DFT results

Formula & Space group & System & Method & Result \\
\hline
F$_{3}$Mg$_{2}$NbO$_{2}$ & Imm2 & - & HSE06 & theoretical least direct gap 2.26 eV \\
CsF$_{4}$Mo & P2$_{1}$/c & - & r²SCAN & largest atomic moment 1.22 μB; magnetisation 0.00 T; lead of parallel spins over the best other order -109 meV per magnetic atom \\
TbSb & Fm-3m & - & r2SCAN+rVV10 & formation energy -1.4 eV/atom \\
Cr$_{2}$O$_{6}$SrV & Cmc2$_{1}$ & temperature: 300 & Boltzmann equation in PET-OMat, on a structure that the potential relaxed and DFT didn't & mean lattice thermal conductivity at 300 K by the Boltzmann equation in a learned potential 6.67 W/(m K); lattice thermal conductivity in its best direction at 300 K by the Boltzmann equation in a learned potential 8.94 W/(m K); lattice thermal conductivity in its worst direction at 300 K by the Boltzmann equation in a learned potential 2.80 W/(m K); ratio of the best direction's lattice thermal conductivity to the worst's at 300 K by the Boltzmann equation in a learned potential 3.20; mean lattice thermal conductivity with one isotope of each element at 300 K by the Boltzmann equation in a learned potential 6.69 W/(m K); mean width of the phonons, as a share of their frequency, at 300 K by the Boltzmann equation in a learned potential 1.56 % \\